Computed values

| formula | system | functional | remark | initial-state part of the O 1s shift (relative to O bonded to O in gaseous O3) [eV] |
|---|---|---|---|---|
| α-cristobalite SiO2(101) with 4.9 single silanols per nm² | O atom (in C3H9O3Si; bonded to O and C; accepting an H bond from O) of the adsorbed product of the step O-SiMe3* + O3 → O-SiMe2(OOOMe)* (earlier: SiMe3(NMe2) binds at O-H and loses NMe2 as HNMe2), coverage 0.61 per nm² | r2SCAN ΔSCF on r2SCAN+rVV10 geometries | not checked against measurements; the product may have lower forms | -0.01 |